DFT results

a shorted capacitor of polar (Pca21) Hf0.5Zr0.5O2 (001) between W(110) electrodes (8 cation planes thick, ordered alloy, bcc W strained to fit the film, abrupt single-domain model, polarization counted from cubic fluorite, polarized from bottom to top, with one added H atom in the bottom electrode, one per 79 Å², neutral cell) was studied in r²SCAN+rVV10 (remark: not checked against measurements), where its ΔE_f(added H), H₂ reference at 0 K, uncorrected equals 0.55 eV, its ΔN_e (Bader, defect to bottom electrode's own atoms) equals -0.44, its Bader electron transfer from the defect to the top electrode atoms equals -0.02, its Bader charge of the added H equals -0.48 e and its depth of the added H past the electrode's first metal plane equals 0.53 Å.